Calculated properties

Q: What does r²SCAN with independent particles and HSE06's gap, where absorption reaches 1 per μm give for tetragonal HfCu4Te4 (space group I-42m, tetragonal) (gap: HSE06, wavelength: 800, thickness: 500) (remark: by direct transitions alone, 0.25 eV above the indirect gap)?
A: The photon energy at which absorption reaches 1 per μm is 2.28 eV.

Task: estimate the r²SCAN+rVV10 with independent particles and HSE06's gap, where absorption reaches 1 per μm result for monoclinic GaZnLiSe3 (space group Cm, monoclinic).
Answer: photon energy at which absorption reaches 1 per μm 2.68 eV

Q: What does r²SCAN with independent particles and HSE06's gap, where absorption reaches 1 per μm give for rhombohedral AlZnSbTe (space group R3m, rhombohedral)?
A: The photon energy at which absorption reaches 1 per μm is 2.21 eV.

Q: What does r²SCAN with independent particles and HSE06's gap, where absorption reaches 1 per μm give for tetragonal In2CuPSe2 (space group I-4m2, tetragonal)?
A: The photon energy at which absorption reaches 1 per μm is 0.99 eV.